Cl<sub>6</sub>HOs (space group C2/m), Tc<sub>Os</sub>, 1-in-4 replacement
functional: HSE12
theoretical gap between filled and empty levels: 1.310 eV
net spin moment of the cell: 1 μB
largest spin moment on one atom: 1.862 μB

B<sub>3</sub>EuO<sub>6</sub> (space group C2/c), neutral V<sub>O</sub> (site 2 of 3), 40-atom supercell, elemental reference states
functional: PBEsol
defect formation energy: 1.64 eV

Ta-W-Al compound Ta<sub>2</sub>WAl (space group P4/mmm), (110) facet, 7.0 Å thin film
functional: PET-MAD-S 1.6 (machine-learned potential)
surface energy: 2.52 J/m²

Ge<sub>3</sub>Mg<sub>8</sub>O<sub>16</sub>Si (space group Pm)
functional: OFR2
remark: doubtful: it includes the strain energy of another functional's geometry
energy of formation: -2.51 eV per atom